| compound | space group | theory | remark | result |
|---|---|---|---|---|
| Al₂AsBP₂ | #119 | PBEsol on HSE06 bands+SOC | - | hole drift mobility μp (⊥ c, T = 300 K) 447.2 cm2/V·s; c-axis hole mobility at 300 K 392.2 cm2/V·s; mean mobility of holes parallel to the strained plane at 300 K 447.2 cm2/V·s; p-type carrier mobility at 300 K, perpendicular to the plane of applied strain 392.2 cm2/V·s |
| AlAsSZn | #160 | PBEsol on HSE06 bands+SOC | - | hole drift mobility μp (⊥ c, T = 300 K) 183.9 cm2/V·s; c-axis hole mobility at 300 K 33.00 cm2/V·s; mean mobility of holes parallel to the strained plane at 300 K 183.9 cm2/V·s; p-type carrier mobility at 300 K, perpendicular to the plane of applied strain 33.00 cm2/V·s |
| Ga₃InN₄ | #115 | PBEsol on HSE06 bands+SOC | - | hole drift mobility μp (⊥ c, T = 300 K) 76.71 cm2/V·s; c-axis hole mobility at 300 K 61.28 cm2/V·s; hole mobility parallel to the applied stress at 300 K 76.71 cm2/V·s; mean hole mobility transverse to the applied stress at 300 K 69.00 cm2/V·s |
| GeSi | #187 | PBEsol on HSE06 bands+SOC | doubtful | hole drift mobility μp (⊥ c, T = 300 K) 5826 cm2/V·s; mean mobility of holes parallel to the strained plane at 300 K 5826 cm2/V·s |
| AuInS₂ | #166 | PBEsol on HSE06 bands+SOC | - | hole drift mobility μp (⊥ c, T = 300 K) 21.26 cm2/V·s; c-axis hole mobility at 300 K 47.70 cm2/V·s; hole mobility parallel to the applied stress at 300 K 47.70 cm2/V·s; mean hole mobility transverse to the applied stress at 300 K 21.26 cm2/V·s |
| MgGeN2 | R-3m | PBEsol on HSE06 bands+SOC | - | hole drift mobility μp (⊥ c, T = 300 K) 100.2 cm2/V·s; c-axis hole mobility at 300 K 19.56 cm2/V·s; mean mobility of holes parallel to the strained plane at 300 K 59.88 cm2/V·s; p-type carrier mobility at 300 K, perpendicular to the plane of applied strain 100.2 cm2/V·s |
| Mg2STe | P3m1 | PBEsol on HSE06 bands+SOC | - | hole drift mobility μp (⊥ c, T = 300 K) 50.90 cm2/V·s; mean mobility of holes parallel to the strained plane at 300 K 50.90 cm2/V·s |
| Al₂CO | #115 | PBEsol on HSE06 bands+SOC | - | hole drift mobility μp (⊥ c, T = 300 K) 86.78 cm2/V·s; c-axis hole mobility at 300 K 11.35 cm2/V·s; mean mobility of holes parallel to the strained plane at 300 K 86.78 cm2/V·s; p-type carrier mobility at 300 K, perpendicular to the plane of applied strain 11.35 cm2/V·s |
| AlGa₂N₃ | #156 | PBEsol on HSE06 bands+SOC | - | hole drift mobility μp (⊥ c, T = 300 K) 89.60 cm2/V·s; c-axis hole mobility at 300 K 16.32 cm2/V·s; hole mobility parallel to the applied stress at 300 K 16.32 cm2/V·s; mean hole mobility transverse to the applied stress at 300 K 89.60 cm2/V·s |
| GeSi2 | P-3m1 | PBEsol on HSE06 bands+SOC | doubtful | hole drift mobility μp (⊥ c, T = 300 K) 1446 cm2/V·s; mean mobility of holes parallel to the strained plane at 300 K 1446 cm2/V·s |
| Al₂N₄ScY | #160 | PBEsol on HSE06 bands+SOC | - | hole drift mobility μp (⊥ c, T = 300 K) 187.4 cm2/V·s; c-axis hole mobility at 300 K 533.5 cm2/V·s; mean mobility of holes parallel to the strained plane at 300 K 360.5 cm2/V·s; p-type carrier mobility at 300 K, perpendicular to the plane of applied strain 187.4 cm2/V·s |
| AlTe | #166 | PBEsol on HSE06 bands+SOC | - | hole drift mobility μp (⊥ c, T = 300 K) 91.22 cm2/V·s; c-axis hole mobility at 300 K 414.4 cm2/V·s; mean mobility of holes parallel to the strained plane at 300 K 91.22 cm2/V·s; p-type carrier mobility at 300 K, perpendicular to the plane of applied strain 414.4 cm2/V·s |
| CdS₂Zn | #160 | PBEsol on HSE06 bands+SOC | doubtful | hole drift mobility μp (⊥ c, T = 300 K) 41.84 cm2/V·s; c-axis hole mobility at 300 K 19.07 cm2/V·s; hole mobility parallel to the applied stress at 300 K 19.07 cm2/V·s; mean hole mobility transverse to the applied stress at 300 K 41.84 cm2/V·s |
| GeS2 | I-42d | PBEsol on HSE06 bands+SOC | - | hole drift mobility μp (⊥ c, T = 300 K) 27.00 cm2/V·s; c-axis hole mobility at 300 K 40.05 cm2/V·s; hole mobility parallel to the applied stress at 300 K 27.00 cm2/V·s; mean hole mobility transverse to the applied stress at 300 K 33.53 cm2/V·s |
| AuO₂Sc | #166 | PBEsol on HSE06 bands+SOC | - | hole drift mobility μp (⊥ c, T = 300 K) 116.7 cm2/V·s; c-axis hole mobility at 300 K 39.88 cm2/V·s; mean mobility of holes parallel to the strained plane at 300 K 116.7 cm2/V·s; p-type carrier mobility at 300 K, perpendicular to the plane of applied strain 39.88 cm2/V·s |
| InAl2N3 | P-3m1 | PBEsol on HSE06 bands+SOC | - | hole drift mobility μp (⊥ c, T = 300 K) 30.42 cm2/V·s; c-axis hole mobility at 300 K 80.26 cm2/V·s; hole mobility parallel to the applied stress at 300 K 30.42 cm2/V·s; mean hole mobility transverse to the applied stress at 300 K 55.34 cm2/V·s |